{"formula": "intermetallic Cu3Zn5Al3", "sg": "R3m", "xc": "r2SCAN", "spin polarisation of the current, negative for the minority spin [%]": 0.00, "lowest plasma frequency of any direction [eV]": 5.21, "highest plasma frequency of any direction [eV]": 5.91, "resistivity times mean free path [10⁻¹⁶ Ω m²]": 15.3, "resistivity times mean free path, along the best axis [10⁻¹⁶ Ω m²]": 13.2, "resistivity times mean free path, along the worst axis [10⁻¹⁶ Ω m²]": 22.2}
{"formula": "YTe3Se", "sg": "P4/nmm", "xc": "r2SCAN", "spin polarisation of the current, negative for the minority spin [%]": 0.00, "lowest plasma frequency of any direction [eV]": 0.25, "highest plasma frequency of any direction [eV]": 7.69, "resistivity times mean free path [10⁻¹⁶ Ω m²]": 17.6, "resistivity times mean free path, along the best axis [10⁻¹⁶ Ω m²]": 11.8, "root-mean-square Fermi velocity [10⁵ m/s]": 12.71}
{"formula": "Ag4Au3Zn", "sg": "P4/mmm", "xc": "r2SCAN", "spin polarisation of the current, negative for the minority spin [%]": 0.00, "lowest plasma frequency of any direction [eV]": 7.46, "highest plasma frequency of any direction [eV]": 7.63, "resistivity times mean free path [10⁻¹⁶ Ω m²]": 10.9, "resistivity times mean free path, along the best axis [10⁻¹⁶ Ω m²]": 10.7, "resistivity times mean free path, along the worst axis [10⁻¹⁶ Ω m²]": 11.0}
{"formula": "intermetallic IrBe", "sg": "Pm-3m", "xc": "r2SCAN", "spin polarisation of the current, negative for the minority spin [%]": 0.00, "lowest plasma frequency of any direction [eV]": 10.07, "highest plasma frequency of any direction [eV]": 10.07, "resistivity times mean free path [10⁻¹⁶ Ω m²]": 4.8, "resistivity times mean free path, along the best axis [10⁻¹⁶ Ω m²]": 4.8, "resistivity times mean free path, along the worst axis [10⁻¹⁶ Ω m²]": 4.8}
{"formula": "intermetallic ZrAg2", "sg": "P6/mmm", "xc": "r2SCAN", "spin polarisation of the current, negative for the minority spin [%]": 0.00, "lowest plasma frequency of any direction [eV]": 4.72, "highest plasma frequency of any direction [eV]": 5.99, "resistivity times mean free path [10⁻¹⁶ Ω m²]": 10.4, "resistivity times mean free path, along the best axis [10⁻¹⁶ Ω m²]": 8.1, "resistivity times mean free path, along the worst axis [10⁻¹⁶ Ω m²]": 12.1}
{"formula": "tin bismuth antimonide Sn6Bi3Sb", "sg": "R3m", "xc": "r²SCAN+rVV10", "spin polarisation of the current, negative for the minority spin [%]": 0.00, "root-mean-square Fermi velocity [10⁵ m/s]": 10.76, "lowest plasma frequency of any direction [eV]": 6.98, "resistivity times mean free path [10⁻¹⁶ Ω m²]": 11.4, "resistivity times mean free path, along the best axis [10⁻¹⁶ Ω m²]": 10.9, "resistivity times mean free path, along the worst axis [10⁻¹⁶ Ω m²]": 11.7}
{"formula": "NiTh2Te6", "sg": "Pm", "xc": "r2SCAN", "spin polarisation of the current, negative for the minority spin [%]": 0.00, "lowest plasma frequency of any direction [eV]": 0.22, "highest plasma frequency of any direction [eV]": 3.27, "resistivity times mean free path [10⁻¹⁶ Ω m²]": 69.4, "resistivity times mean free path, along the best axis [10⁻¹⁶ Ω m²]": 31.4, "root-mean-square Fermi velocity [10⁵ m/s]": 4.66}